DFT results

α-cristobalite SiO₂(101) slab with single (Q3) silanols at a coverage of 4.9 nm⁻², C atom (in C9H22N3, which has no bond to the surface; bonded to 3 H and N; one of 2 alike) of reacted N,N'-diisopropyl-N'',N''-dimethylguanidine (turned into C9H22N3 (with H from the slab, with no bond to the surface)), θ = 0.61 nm⁻² by r²SCAN+rVV10 (remark: other products may be lower) → C-H bond length (min) 1.08 Å, maximum C–H bond length 1.09 Å, C–N bond length 1.46 Å, Δz above the uppermost heavy atom of the adsorbate-free surface 1.3 Å
bare Ru(0001) slab, C atom (in C6H18HfN3; bonded to 3 H and N; C-N 1.44 Å) of the adsorbed product of the step Hf(NMe2)4 → Hf(NMe2)3* + NMe2*, θ = 0.99 nm⁻² by r²SCAN+rVV10 (remark: the product may have lower forms) → C-H bond length (min) 1.09 Å, maximum C–H bond length 1.10 Å, Δz above the uppermost heavy atom of the adsorbate-free surface 4.0 Å
bare monoclinic-phase HfO₂ (1̄11) substrate, C atom (bonded to 2 H, C and Al, and to Hf of the surface) of intact adsorbed AlEt3, θ = 0.76 nm⁻² by r²SCAN+rVV10 → C-H bond length (min) 1.10 Å, maximum C–H bond length 1.11 Å, length of the C–C bond 1.53 Å, C–Al bond length 2.11 Å, carbon–hafnium bond distance to the surface 2.63 Å, Δz above the uppermost heavy atom of the adsorbate-free surface 1.7 Å